Computed values

With r²SCAN+rVV10, we obtain for tetragonal Hf2NiSb2 [I-42d, tetragonal] a ρ of 10.54 g/cm³, an energy above the lowest-energy combination of other phases of 118 meV/atom, a cohesive energy (E_coh) of 5.31 eV atom⁻¹ and a density of states at the Fermi energy of 0.42 per eV per atom.
With r²SCAN, we obtain for monoclinic NaAu3Zr2O6 [C2/m, monoclinic] a ρ of 8.32 g/cm³, an energy above the lowest-energy combination of other phases of 86 meV/atom and a cohesive energy (E_coh) of 5.40 eV atom⁻¹.
With r²SCAN, we obtain for Na5CuP2 [P63/mmc] a ρ of 2.26 g/cm³, an energy above the lowest-energy combination of other phases of 13 meV/atom and a cohesive energy (E_coh) of 2.47 eV atom⁻¹.
With r²SCAN+rVV10, we obtain for Ga15BiSb16 [I-43m] a ρ of 5.64 g/cm³, an energy above the lowest-energy combination of other phases of 44 meV/atom and a cohesive energy (E_coh) of 3.03 eV atom⁻¹.
Calculations on rhombohedral SrGeF6 [R-3, rhombohedral] with r²SCAN yield a ρ of 3.79 g/cm³ and an energy above the lowest-energy combination of other phases of 24 meV/atom.
Calculations on hexagonal TiNb3S6 [P6322, hexagonal] with r²SCAN+rVV10 yield a ρ of 4.79 g/cm³, an energy above the lowest-energy combination of other phases of -35 meV/atom, a cohesive energy (E_coh) of 5.86 eV atom⁻¹ and a density of states at the Fermi energy of 0.04 per eV per atom.
Calculations on orthorhombic TaW3B4 [Pmm2, orthorhombic] with r²SCAN yield a ρ of 15.26 g/cm³, an energy above the lowest-energy combination of other phases of 11 meV/atom, a cohesive energy (E_coh) of 7.58 eV atom⁻¹ and a density of states at the Fermi energy of 0.31 per eV per atom.
With r²SCAN+rVV10, we obtain for Rb2Li2SeS [P4mm] a ρ of 3.33 g/cm³, an energy above the lowest-energy combination of other phases of 6 meV/atom and a cohesive energy (E_coh) of 3.17 eV atom⁻¹.